First-principles data

formula	symmetry	system	method	remark	result
SrCo(SeO4)2	R-3	(10-14) surface, ending in O over O and O, from the bulk band edges	r2SCAN+U	-	EA 4.17 eV
BaCaCuO3	C2/m	(001) surface, ending in Ba over O, from the bulk band edges	r2SCAN	The ionisation energy lies outside the usual range, so it may be wrong	EA 0.20 eV
Ba2YCu2CoO7	Pmmm, no. 47	-	r2SCAN	-	formation enthalpy -2.15 eV/atom
C8H24F6N7NiP (010)	P-1, no. 2	terminated by 2 H, with H and C3H beneath	r2SCAN+rVV10	-	E_surf 0.12 J/m^2
ZnGaAlO4	Imma, no. 74	N on the O site (N_O), site 8i at 0.23 0.25 0.02	HSE06	further charges may be stable	triple donor level (3+/2+) above E_v 0.48 eV; triple donor level (3+/2+) below E_c 4.62 eV; transition level (2+/0) above E_v 1.15 eV; transition level (2+/0) below E_c 3.95 eV; acceptor level (0/−) above E_v 1.99 eV; acceptor level (0/−) below E_c 3.11 eV
Ta2PdS6	C2/m, no. 12	P on the S site (P_S), site 4i at 0.01 0 0.24	r2SCAN+rVV10 with HSE06 band edges	-	number of unpaired electrons in the 0 charge state 1; number of unpaired electrons in the -1 charge state 0.00
C54 titanium digermanide	Fddd, no. 70	dilute solid solution of silver	r2SCAN	it replaces Ge; with a chemical potential of 0.0 eV for the replaced atom	solution energy relative to the elemental solute 1.31 eV
monoclinic zirconium dioxide	-	interstitial H atom next to N on the O site (H_i–N_O)	r2SCAN	N_O–H_i(+5) may not be converged	transition level (5+/2+) above E_v 0.46 eV
Pb(OH)Cl	C2/m	H vacancy, in the growth that favours it most	r2SCAN+rVV10 with HSE06 band edges	further charges may be stable	formation energy with the Fermi level at midgap 0.31 eV
MgCo2B2	I4/mmm	(101) surface, ending in half a plane of Mg over Co	r2SCAN	-	change in distance of the outermost Mg atoms from the slab midplane on relaxation -0.13 angstrom
MgZnS2	Pna21	(010) surface, ending in MgZnS2 over MgZnS2, pattern: 1 of 2 that end so	r2SCAN	-	change in distance of the outermost S atoms from the slab midplane on relaxation 0.10 angstrom; change in distance of the outermost Mg atoms from the slab midplane on relaxation -0.35 angstrom; change in distance of the outermost Zn atoms from the slab midplane on relaxation -0.45 angstrom
monoclinic gallium(III) oxide	-	interstitial Li atom next to Li on the Ga site (Li_i–Li_Ga)	r2SCAN	-	E_b (> 0 is attractive) for Li_Ga^{×} + Li_i^{•} → (Li_Ga–Li_i)^{•} 0.87 eV; E_b (> 0 is attractive) for Li_Ga′ + Li_i^{•} → (Li_Ga–Li_i)^{×} 1.29 eV; E_b (> 0 is attractive) for Li_Ga′′ + Li_i^{•} → (Li_Ga–Li_i)′ 1.75 eV
Mg3HgS4	Pmn21	interstitial S, in the growth that favours it most	r2SCAN with HSE06 band edges	further charges may be stable	defect formation energy at the valence band maximum (q = -2) 6.93 eV
La3GaO6	Cmc2_1, no. 36	La monovacancy (V_La), site 8b at 0.19 0.39 0.04, in the growth that favours it most	r2SCAN with HSE06 band edges	-	formation energy with the Fermi level at midgap 1.76 eV
CaLaPdAu (100)	Amm2, no. 38	terminated by half a layer of CaPd, with LaAu beneath	r2SCAN	-	change in distance of the outermost Ca atoms from the slab midplane on relaxation -0.11 angstrom; change in distance of the outermost Pd atoms from the slab midplane on relaxation -0.30 angstrom
Ba2MgAl2As4 (20-1)	C2/m, no. 12	terminated by half a layer of Mg, with As beneath, from the bulk band edges	HSE06	-	ionisation energy 3.57 eV